Computed values

compound & system & method & remark & change in initial-state O 1s binding energy caused by the defect at one atom 2.8 Å from its centre [eV] & mean defect-induced chemical shift of the oxygen 1s binding energy (initial state, 3 atoms at 2.9 Å from the defect centre) [eV] & change in initial-state O 1s binding energy caused by the defect at one atom 3.1 Å from its centre [eV] & change in initial-state O 1s binding energy caused by the defect at one atom 3.3 Å from its centre [eV] & change in initial-state Hf 4f binding energy caused by the defect at one atom 3.4 Å from its centre [eV] & change in initial-state O 1s binding energy caused by the defect at one atom 3.4 Å from its centre [eV] \\
\hline
monoclinic HfO2(001) on amorphous SiO2 & O vacancy (charge 0; 3.4 Å into the monoclinic HfO2 from the interface; nearest its centre are Hf at 1.9 Å, Hf at 2.0 Å and Hf at 2.1 Å) in a stack & PBEsol on HSE06 geometries & atoms' shifts narrowly missed their lab check; one small model of the interface & 0.07 & 0.03 & -0.01 & 0.01 & -0.03 & -0.02 \\